Simulation summary

ordered SrZn₁.₅Cd₀.₅GeSi (C2, No. 5) by DFT (r2SCAN) (remark: doubtful: the cell and its end members may not have kept one structure) -> energy of mixing from SrZn2GeSi and SrCd2GeSi in the I4mm structure 13.39 meV/atom
CdZnSrGeSi (C2, No. 5) by AM05 (remark: doubtful: it includes the strain energy of another functional's geometry) -> energy of mixing from SrZn2GeSi and SrCd2GeSi in the I4mm structure 25.76 meV/atom
Sr2ZnCd3Ge2Si2 (C2) by r2SCAN+SOC (remark: doubtful: the cell and its end members may not have kept one structure) -> energy of mixing from SrZn2GeSi and SrCd2GeSi in the I4mm structure 11.97 meV/atom